{"formula": "aqueous complexation reaction [Rh(NH3)5(H2O)]3+ + NH3 = [Rh(NH3)6]3+ + H2O", "xc": "DLPNO-CCSD(T)/CBS//B3LYP-D4 plus ωB97M-V/SMD solvation with no outer waters", "remark": "the same calculation in ωB97M-V/SMD missed its lab check; the method's mean absolute error on like measurements is 9.5 log units", "log10 of the complex formation constant at 25 °C": 10.1}
{"formula": "wurtzite ZnO(10-10) hydroxylated to 3.0 terminal and 3.0 bridging OH plus 3.0 adsorbed H2O per nm²", "case": "N atom (in C8H25HfN4; bonded to H, 2 C and Hf; donating an H bond to O) of reacted Hf(NMe2)4 (turned into C8H25HfN4 (with H from the slab, on O)), surface concentration Γ = 0.75 nm⁻²", "xc": "r2SCAN ΔSCF on r2SCAN+rVV10 geometries", "remark": "its lab check passed, but had no case like this; other products may be lower", "N 1s binding energy (referenced to the vacuum level of the adsorbate-free surface, calibrated to one measured line) [eV]": 404.11}